PBEsol (partly with r2SCAN force constants) + T-matrix and Boltzmann transport predicts that Gd on C's site in C (Fd-3m) (charge -1, no free-carrier scattering, 1e20 defects/cm³) (remark: the same calculation in r2SCAN missed its lab check on dopants that give free carriers; from a small supercell, whose images affect the defect strongly) has a lattice thermal conductivity at 200 K of 348 W/(m K), a lattice thermal conductivity at 400 K of 359 W/(m K) and a lattice thermal conductivity at 600 K of 340 W/(m K).
r2SCAN + T-matrix and Boltzmann transport predicts that the point defect Cr_Ga in ZnInGaO₄ (R3m, No. 160) (ordered cell, q = +1, 2 unpaired spins, no phonon-electron scattering, n_def = 1e20 cm⁻³, isotropic average) (remark: this method missed its lab check on dopants that give free carriers; the defect's scattering is probably a little low; leaves out scattering by the defect's spin or reorientation; the real, disordered material conducts heat much less well) has a lattice thermal conductivity at 200 K of 41.1 W/(m K), a lattice thermal conductivity at 400 K of 16.8 W/(m K) and a lattice thermal conductivity at 600 K of 10.6 W/(m K).
HSE06 (partly with r2SCAN force constants) + T-matrix and Boltzmann transport gives Cr on C's site in 4H-SiC (P63mc) (4H polytype, quasi-cubic (k) C site, charge +1, 3 unpaired electrons, Cr relaxed off the site, like an interstitial beside a vacancy, no free-carrier scattering, 1e20 defects/cm³, averaged over directions) (remark: the same calculation in r2SCAN missed its lab check on dopants that give free carriers; the defect's scattering is probably a little low; leaves out scattering by the defect's spin or reorientation; from a small supercell, whose images affect the defect strongly) a lattice thermal conductivity at 200 K of 263 W/(m K), a lattice thermal conductivity at 400 K of 118 W/(m K) and a lattice thermal conductivity at 600 K of 82.5 W/(m K).
HSE06 (partly with r2SCAN force constants) + T-matrix and Boltzmann transport predicts that the point defect As_O in periclase (MgO) (charge 0, 1 unpaired e⁻, defect conc. 1E20/cm³) (remark: the same calculation in r2SCAN missed its lab check; leaves out scattering by the defect's spin or reorientation) has a lattice thermal conductivity at 200 K of 45.0 W/(m K), a lattice thermal conductivity at 400 K of 26.5 W/(m K) and a lattice thermal conductivity at 600 K of 18.5 W/(m K).
r2SCAN + T-matrix and Boltzmann transport gives the point defect Cr_B in c-BP (defect density 1e20 cm-3, +1 charge state, 2 unpaired spins, electron-phonon scattering not included) (remark: this method missed its lab check on dopants that give free carriers; leaves out scattering by the defect's spin or reorientation) a lattice thermal conductivity at 200 K of 236 W/(m K), a lattice thermal conductivity at 400 K of 115 W/(m K) and a lattice thermal conductivity at 600 K of 82.7 W/(m K).
HSE06 (partly with r2SCAN force constants) + T-matrix and Boltzmann transport gives the point defect Niᵢ in α-Ge (neutral point defects, number density 1·10²⁰ cm⁻³) (remark: the same calculation in r2SCAN missed its lab check; rough, as an atom is too loosely held to be harmonic) a lattice thermal conductivity at 200 K of 67.9 W/(m K), a lattice thermal conductivity at 400 K of 35.9 W/(m K) and a lattice thermal conductivity at 600 K of 24.6 W/(m K).
HSE06 (partly with r2SCAN force constants) + T-matrix and Boltzmann transport gives the point defect Si_In in zinc blende InAs (F4̄3m, No. 216) (1×10²⁰ cm⁻³ of defects in the +1 charge state, neglecting phonon-carrier scattering) (remark: the same calculation in r2SCAN missed its lab check on dopants that give free carriers; the defect's scattering is probably a little low) a lattice thermal conductivity at 200 K of 28.2 W/(m K), a lattice thermal conductivity at 400 K of 14.7 W/(m K) and a lattice thermal conductivity at 600 K of 9.62 W/(m K).
PBEsol (partly with r2SCAN force constants) + T-matrix and Boltzmann transport predicts that the point defect Cuᵢ in zinc blende GaAs (1×10²⁰ cm⁻³ of defects in the +1 charge state, neglecting phonon-carrier scattering) (remark: the same calculation in r2SCAN missed its lab check on dopants that give free carriers; the defect's scattering is probably a little low; rough, as an atom is too loosely held to be harmonic; rough, as it relaxed to another structure than r2SCAN's; that move may be an artifact of one k-point) has a lattice thermal conductivity at 200 K of 25.0 W/(m K), a lattice thermal conductivity at 400 K of 14.5 W/(m K) and a lattice thermal conductivity at 600 K of 10.3 W/(m K).
PBEsol (partly with r2SCAN force constants) + Boltzmann transport (3- and 4-phonon and isotope scattering) gives zinc blende BN (remark: only informally compared with measurements) a lattice thermal conductivity at 200 K of 1720 W/(m K), a lattice thermal conductivity at 300 K of 869 W/(m K), a lattice thermal conductivity at 400 K of 639 W/(m K) and a lattice thermal conductivity at 600 K of 443 W/(m K). In experiments on BN (F-43m), the thermal conductivity is 6 W/(cm K), or 600 W/(m K) (cubic, polycrystal).
HSE06 (partly with r2SCAN force constants) + T-matrix and Boltzmann transport predicts that the point defect Y_B in cubic BAs (q = 0, Y displaced into an interstitial–vacancy-like geometry, n_def = 1 × 10²⁰ cm⁻³) (remark: the same calculation in r2SCAN missed its lab check; from a small supercell, whose images affect the defect strongly) has a lattice thermal conductivity at 200 K of 131 W/(m K), a lattice thermal conductivity at 400 K of 82.2 W/(m K) and a lattice thermal conductivity at 600 K of 66.7 W/(m K).
r2SCAN + T-matrix and Boltzmann transport gives the point defect Ga_In in hexagonal InN (neutral defects, 1 × 10²⁰ cm⁻³, directionally averaged) (remark: this method missed its lab check) a lattice thermal conductivity at 200 K of 116 W/(m K), a lattice thermal conductivity at 400 K of 56.3 W/(m K) and a lattice thermal conductivity at 600 K of 37.2 W/(m K).
HSE06 (partly with r2SCAN force constants) + T-matrix and Boltzmann transport predicts that Ti on Si's site in diamond cubic Si (Fd-3m) (neutral, 1e20 defects/cm³) (remark: the same calculation in r2SCAN missed its lab check; from a small supercell, whose images affect the defect strongly) has a lattice thermal conductivity at 200 K of 112 W/(m K), a lattice thermal conductivity at 400 K of 61.7 W/(m K) and a lattice thermal conductivity at 600 K of 43.8 W/(m K).